When orthorhombic AlO(CNO) (Pmmn, no. 59) is calculated with r2SCAN+D4, the lowest optical phonon frequency ω_opt(Γ) is -72 cm^-1 and the highest optical phonon frequency for q → 0 including the nonanalytic term is 2278 cm^-1. When tetragonal HgCdSiTe4 (P-421m, no. 113) is calculated with r²SCAN, the magnetization M is 0.00 μB per atom. We ran r²SCAN on orthorhombic Ba3CaTi4O12 (Amm2, no. 38) and found that its magnetization M is 0.00 μB per atom. When hexagonal Dy2Cu2As (P63/mmc, no. 194) is calculated with PBEsol, at 300 K with vibrations, the vibrationally corrected PBEsol equilibrium volume at 300 K is 20.26 A^3/atom.